Calculated properties

compound, symmetry, system, theory, remark, tensile surface stress averaged over directions [N/m]
Ba2Mn3Sb2O2, I4/mmm, "(103) surface, ending in half a plane of MnO over BaMn", r2SCAN meta-GGA, -, 0.4
Sr3Nb2O7(103) slab, I4/mmm, terminated by half a layer of O over Sr, r2SCAN meta-GGA, -, 0.6
Nb8Ru(101) slab, I4/mmm, terminated by 3 Nb over Nb2Ru, r2SCAN meta-GGA, -, 2.2
BaCa2Sb2, P-3m1, "(0001) surface, ending in Ca over Sb", r2SCAN+rVV10, -, 0.8
Ta14AuS2(10-11) slab, R-3, terminated by half a layer of Au over Ta, r2SCAN meta-GGA, -, 2.8
CoZn13(001) slab, C2/m, terminated by half a layer of Zn over Zn and 2 Zn, r2SCAN meta-GGA, -, 1.4
Pr2O2Te (praseodymium oxytelluride), I4/mmm, "(001) slab, terminated by half a layer of Te over Pr", r2SCAN meta-GGA, 4f levels left out, 0.2
Sc3IrC4(001) slab, Immm, terminated by Sc over 2 C, r2SCAN meta-GGA, -, 2.3
Cs (caesium), Im-3m, "(211) slab, terminated by half a layer of Cs over Cs", r2SCAN meta-GGA, -, 0.0
CaNiPt, Imma, "(101) surface, ending in half a plane of Ni over Ca", r2SCAN meta-GGA, -, 2.5
HfNi4P2(100) slab, P42/mnm, terminated by half a layer of Hf over Ni, r2SCAN meta-GGA, -, 0.2
NiPt5, P4/mmm, "(100) surface, ending in half a plane of Pt over NiPt2", r2SCAN meta-GGA, -, 2.5